DFT results

GaMgBi2 (space group P4/mmm) by HSE06 (remark: doubtful: it includes the strain energy of another functional's geometry) => enthalpy of mixing ΔH_mix from the Pm-3m end members GaBi3 and GaMg3 -64.29 meV per atom